Simulation summary

formula	symmetry	system	functional	electronic DOS in a window of about ±0.2 eV centered on the Fermi energy [states/eV per atom]	strain-induced change in total energy [meV/atom]	average in-plane normal stress (+ tensile, − compressive) [GPa]
BeCu₄S₅ (beryllium copper sulfide)	R3m	-1% equibiaxial strain in (112̄0)	DFT-PBEsol	0.626	1.524	-1.313